First-principles data

## amorphous In-Ga oxide (In:Ga = 1:2), O atom (neighbours Ga at 1.93 Å (which has 5 O), Ga at 2.04 Å (5 O), In at 2.28 Å (6 O), In at 2.32 Å (6 O)), defect-free, quenched sample 4, 1 eV broadening, energy scale calibrated to ZnO's measured peak
r²SCAN with a full core hole results
remark: such values missed their lab check; a learned potential made the glass
onset energy of the oxygen K-edge NEXAFS spectrum at the 0.25 Mb level: 532.34 eV
normalized first moment of the O K-edge XAS spectrum over 528–548 eV: 538.32 eV
photon energy of the 1st of 3 absorption maxima at the oxygen K edge: 534.0 eV
O K-edge XAS peak position (peak 2 of 3): 538.1 eV
O K-edge XANES peak position (peak 3 of 3): 545.9 eV

## amorphous indium zinc oxide with an atomic In:Zn ratio of 1:1, O atom (neighbours In at 2.08 Å (which has 6 O), In at 2.15 Å (6 O), In at 2.17 Å (6 O), In at 2.59 Å (6 O)), non-defective cell, melt-quench realization 5, spectrum broadened by 1 eV, photon energies calibrated using the experimental ZnO peak
r²SCAN with a full core hole results
remark: such values missed their lab check; a learned potential made the glass
onset energy of the oxygen K-edge NEXAFS spectrum at the 0.25 Mb level: 531.22 eV
normalized first moment of the O K-edge XAS spectrum over 528–548 eV: 538.22 eV
photon energy of the 1st of 4 absorption maxima at the oxygen K edge: 532.7 eV
O K-edge XAS peak position (peak 2 of 4): 537.8 eV
O K-edge XANES peak position (peak 3 of 4): 544.1 eV
O K-edge XANES peak energy (peak 4 of 4): 546.7 eV

## Ga$_2$O$_3$ in the amorphous phase, O atom (neighbours Ga at 1.81 Å (which has 4 O), Ga at 1.83 Å (4 O)), non-defective cell, melt-quench realization 5, spectrum broadened by 1 eV, photon energies calibrated using the experimental ZnO peak
r²SCAN with half a core hole results
remark: such values missed their lab check; a learned potential made the glass
onset energy of the oxygen K-edge NEXAFS spectrum at the 0.25 Mb level: 532.51 eV
normalized first moment of the O K-edge XAS spectrum over 528–548 eV: 538.84 eV
photon energy of the 1st of 3 absorption maxima at the oxygen K edge: 535.0 eV
O K-edge XAS peak position (peak 2 of 3): 539.9 eV
O K-edge XANES peak position (peak 3 of 3): 546.1 eV

## amorphous In-Ga-Zn oxide (In:Ga:Zn = 2:1:3), O atom (neighbours Ga at 1.88 Å (which has 4 O), Zn at 2.07 Å (4 O), Zn at 2.10 Å (4 O), In at 2.17 Å (6 O)), defect-free, quenched sample 2, 1 eV broadening, energy scale calibrated to ZnO's measured peak
r²SCAN with half a core hole results
remark: such values missed their lab check; a learned potential made the glass
onset energy of the oxygen K-edge NEXAFS spectrum at the 0.25 Mb level: 532.26 eV
normalized first moment of the O K-edge XAS spectrum over 528–548 eV: 538.78 eV
photon energy of the 1st of 3 absorption maxima at the oxygen K edge: 535.3 eV
O K-edge XAS peak position (peak 2 of 3): 537.5 eV
O K-edge XANES peak position (peak 3 of 3): 545.8 eV

## amorphous gallium zinc oxide with an atomic Ga:Zn ratio of 5:1, O atom (of a hydroxyl; neighbours Ga at 1.82 Å (which has 4 O), Ga at 1.97 Å (6 O); H at 0.979 Å; 0.98 Å from the defect) at interstitial H (charge +1; as a hydroxyl; nearest metals Ga at 2.3 Å, Ga at 2.4 Å, Ga at 2.5 Å, Ga at 2.5 Å and Ga at 3.1 Å), 1 eV broadening applied, energy calibrant: measured ZnO peak
r²SCAN with half a core hole results
remark: such values missed their lab check; a learned potential made the glass
onset energy of the oxygen K-edge NEXAFS spectrum at the 0.25 Mb level: 534.30 eV
normalized first moment of the O K-edge XAS spectrum over 528–548 eV: 540.92 eV
photon energy of the 1st of 3 absorption maxima at the oxygen K edge: 539.1 eV
O K-edge XAS peak position (peak 2 of 3): 543.4 eV
O K-edge XANES peak position (peak 3 of 3): 547.0 eV

## amorphous indium zinc oxide with an atomic In:Zn ratio of 1:2, O atom (neighbours Zn at 1.99 Å (which has 4 O), Zn at 2.01 Å (4 O), Zn at 2.01 Å (4 O), In at 2.08 Å (4 O); 2.63 Å from the defect) at an O vacancy (charge 0; the missing O was bonded to 2 In and 1 Zn; nearest metals In at 1.6 Å, Zn at 1.6 Å, In at 2.1 Å, Zn at 2.9 Å and Zn at 3.2 Å), 1 eV broadening applied, energy calibrant: measured ZnO peak
LAK with a full core hole on r²SCAN geometries results
remark: such values missed their lab check; a learned potential made the glass
onset energy of the oxygen K-edge NEXAFS spectrum at the 0.25 Mb level: 531.15 eV
normalized first moment of the O K-edge XAS spectrum over 528–548 eV: 538.41 eV
photon energy of the 1st of 2 absorption maxima at the oxygen K edge: 535.7 eV
O K-edge XAS peak position (peak 2 of 2): 537.2 eV

## amorphous In-Ga-Zn oxide (In:Ga:Zn = 3:1:1), O atom (neighbours In at 2.09 Å (which has 5 O), In at 2.14 Å (6 O), In at 2.18 Å (6 O), In at 2.31 Å (6 O)), defect-free, quenched sample 7, 1 eV broadening, energy scale calibrated to ZnO's measured peak
r²SCAN with a full core hole results
remark: such values missed their lab check; a learned potential made the glass
onset energy of the oxygen K-edge NEXAFS spectrum at the 0.25 Mb level: 531.85 eV
normalized first moment of the O K-edge XAS spectrum over 528–548 eV: 538.13 eV
photon energy of the 1st of 2 absorption maxima at the oxygen K edge: 534.0 eV
O K-edge XAS peak position (peak 2 of 2): 538.8 eV

## amorphous In-Ga-Zn-O (In:Ga:Zn = 2:3:1), O atom (neighbours Ga at 1.92 Å (which has 4 O), Ga at 1.99 Å (5 O), In at 2.29 Å (5 O), In at 2.49 Å (5 O); 2.53 Å from the defect) at an O vacancy (charge +2; the missing O was bonded to 2 In and 2 Ga; nearest metals Ga at 2.1 Å, In at 2.3 Å, Ga at 2.4 Å, In at 2.7 Å and Ga at 3.3 Å), 1 eV broadening applied, energy calibrant: measured ZnO peak
r²SCAN with a full core hole results
remark: such values missed their lab check; a learned potential made the glass
onset energy of the oxygen K-edge NEXAFS spectrum at the 0.25 Mb level: 532.32 eV
normalized first moment of the O K-edge XAS spectrum over 528–548 eV: 538.27 eV
photon energy of the 1st of 2 absorption maxima at the oxygen K edge: 533.9 eV
O K-edge XAS peak position (peak 2 of 2): 539.9 eV

## amorphous In-Ga-Zn-O (In:Ga:Zn = 1:3:6), O atom (neighbours Ga at 1.85 Å (which has 4 O), Zn at 1.97 Å (3 O), Zn at 2.04 Å (5 O), Zn at 2.21 Å (4 O); 2.92 Å from the defect) at an O vacancy (charge 0; the missing O was bonded to 1 Ga and 3 Zn; nearest metals Ga at 1.6 Å, Zn at 1.6 Å, Zn at 2.1 Å, Zn at 2.4 Å and Ga at 3.4 Å), 1 eV broadening applied, energy calibrant: measured ZnO peak
r²SCAN with half a core hole results
remark: such values missed their lab check; a learned potential made the glass
onset energy of the oxygen K-edge NEXAFS spectrum at the 0.25 Mb level: 531.78 eV
normalized first moment of the O K-edge XAS spectrum over 528–548 eV: 539.18 eV
photon energy of the 1st of 4 absorption maxima at the oxygen K edge: 535.0 eV
O K-edge XAS peak position (peak 2 of 4): 538.7 eV
O K-edge XANES peak position (peak 3 of 4): 542.9 eV
O K-edge XANES peak energy (peak 4 of 4): 545.9 eV

## low-density a-InGaZnO$_4$ (ρ = 5.24 g/cm³), O atom (of a hydroxyl; neighbours Ga at 1.86 Å (which has 4 O), Ga at 1.93 Å (4 O); H at 0.997 Å; 1.0 Å from the defect) at interstitial H (charge +1; as a hydroxyl; nearest metals Ga at 2.4 Å, Ga at 2.5 Å, Zn at 2.9 Å, Zn at 3.1 Å and Ga at 3.2 Å), 1 eV broadening applied, energy calibrant: measured ZnO peak
r²SCAN with half a core hole results
remark: such values missed their lab check; a learned potential made the glass
onset energy of the oxygen K-edge NEXAFS spectrum at the 0.25 Mb level: 534.64 eV
normalized first moment of the O K-edge XAS spectrum over 528–548 eV: 540.71 eV
photon energy of the 1st of 2 absorption maxima at the oxygen K edge: 540.6 eV
O K-edge XAS peak position (peak 2 of 2): 544.5 eV

## amorphous indium gallium oxide with an atomic In:Ga ratio of 3:1, O atom (neighbours Ga at 2.10 Å (which has 5 O), In at 2.20 Å (5 O), In at 2.21 Å (5 O), In at 2.21 Å (6 O)), non-defective cell, melt-quench realization 8, spectrum broadened by 1 eV, photon energies calibrated using the experimental ZnO peak
r²SCAN with a full core hole results
remark: such values missed their lab check; a learned potential made the glass
onset energy of the oxygen K-edge NEXAFS spectrum at the 0.25 Mb level: 532.04 eV
normalized first moment of the O K-edge XAS spectrum over 528–548 eV: 538.26 eV
photon energy of the 1st of 3 absorption maxima at the oxygen K edge: 533.8 eV
O K-edge XAS peak position (peak 2 of 3): 536.4 eV
O K-edge XANES peak position (peak 3 of 3): 539.4 eV

## amorphous Ga-Zn oxide (Ga:Zn = 1:5), O atom (neighbours Zn at 1.93 Å (which has 4 O), Zn at 1.95 Å (3 O), Ga at 1.96 Å (4 O), Zn at 1.97 Å (4 O); 2.86 Å from the defect) at an O vacancy (charge +2; the missing O was bonded to 4 Zn; nearest metals Zn at 2.4 Å, Zn at 2.5 Å, Zn at 2.5 Å, Zn at 2.7 Å and Zn at 3.6 Å), 1 eV broadening, energy scale calibrated to ZnO's measured peak
LAK with a full core hole on r²SCAN geometries results
remark: such values missed their lab check; a learned potential made the glass
onset energy of the oxygen K-edge NEXAFS spectrum at the 0.25 Mb level: 532.28 eV
normalized first moment of the O K-edge XAS spectrum over 528–548 eV: 538.99 eV
photon energy of the 1st of 5 absorption maxima at the oxygen K edge: 534.7 eV
O K-edge XAS peak position (peak 2 of 5): 536.4 eV
O K-edge XANES peak position (peak 3 of 5): 538.2 eV
O K-edge XANES peak energy (peak 4 of 5): 542.2 eV

## amorphous In-Ga-Zn-O (In:Ga:Zn = 5:1:6), O atom (of those within 4 Å) whose 1s level changes most at an O vacancy (charge +2)
LAK with a full core hole on r²SCAN geometries results
remark: such values missed their lab check; a learned potential made the glass; some sites aren't minima in HSE06; some sites include a lasting rearrangement of the glass
arithmetic mean of the oxygen K-edge onsets of the 5 sites with bonds to 1 indium, 1 gallium and 2 zinc atoms (defined at 0.25 Mb, 1 eV spectral broadening, energy axis calibrated with the measured ZnO peak): 531.60 eV
⟨E$_{onset}$⟩ of O K-edge XAS over the 5 sites bound to 1 In and 3 Zn (σ = 0.25 Mb, 1 eV smearing, energy scale set by the measured ZnO peak): 531.47 eV
centroid of the O K-edge X-ray absorption spectrum between 528 and 548 eV, broadened by 1 eV, aligned to the experimental peak of ZnO and averaged over 28 sites: 538.31 eV
O K-edge absorption centroid (528–548 eV, 1 eV broadening, calibrated to the measured ZnO peak, minimum over 28 sites): 537.71 eV
centroid energy E$_c$ of the O K-edge X-ray absorption spectrum (integration window 528–548 eV, 1 eV broadening, measured ZnO peak as energy calibrant, largest value for 28 sites): 538.93 eV
1-standard-deviation spread in the center of gravity of the O K-edge absorption spectrum over 28 sites: 0.25 eV

## amorphous indium zinc oxide with an atomic In:Zn ratio of 1:3, O atom (neighbours Zn at 1.89 Å (which has 3 O), Zn at 2.07 Å (4 O), In at 2.17 Å (6 O), In at 2.26 Å (5 O); 2.56 Å from the defect) at an O vacancy (charge +2; the missing O was bonded to 1 In and 3 Zn; nearest metals Zn at 2.2 Å, Zn at 2.2 Å, In at 2.6 Å, Zn at 2.6 Å and Zn at 3.5 Å), 1 eV broadening applied, energy calibrant: measured ZnO peak
r²SCAN with half a core hole results
remark: such values missed their lab check; a learned potential made the glass
onset energy of the oxygen K-edge NEXAFS spectrum at the 0.25 Mb level: 531.47 eV
normalized first moment of the O K-edge XAS spectrum over 528–548 eV: 538.42 eV
photon energy of the 1st of 3 absorption maxima at the oxygen K edge: 534.1 eV
O K-edge XAS peak position (peak 2 of 3): 537.8 eV
O K-edge XANES peak position (peak 3 of 3): 543.6 eV

## amorphous gallium zinc oxide with an atomic Ga:Zn ratio of 1:1, O atom (neighbours Ga at 1.84 Å (which has 4 O), Ga at 1.85 Å (4 O), Zn at 1.98 Å (4 O)), non-defective cell, melt-quench realization 1, spectrum broadened by 1 eV, photon energies calibrated using the experimental ZnO peak
LAK with a full core hole on r²SCAN geometries results
remark: such values missed their lab check; a learned potential made the glass
onset energy of the oxygen K-edge NEXAFS spectrum at the 0.25 Mb level: 532.66 eV
normalized first moment of the O K-edge XAS spectrum over 528–548 eV: 538.73 eV
photon energy of the 1st of 3 absorption maxima at the oxygen K edge: 534.7 eV
O K-edge XAS peak position (peak 2 of 3): 536.9 eV
O K-edge XANES peak position (peak 3 of 3): 545.8 eV

## amorphous gallium zinc oxide with an atomic Ga:Zn ratio of 1:2, O atom (neighbours Ga at 1.84 Å (which has 4 O), Ga at 1.84 Å (4 O), Zn at 1.96 Å (4 O)), non-defective cell, melt-quench realization 1, spectrum broadened by 1 eV, photon energies calibrated using the experimental ZnO peak
r²SCAN with a full core hole results
remark: such values missed their lab check; a learned potential made the glass
onset energy of the oxygen K-edge NEXAFS spectrum at the 0.25 Mb level: 532.80 eV
normalized first moment of the O K-edge XAS spectrum over 528–548 eV: 538.74 eV
O K-edge NEXAFS peak energy (sole peak): 535.9 eV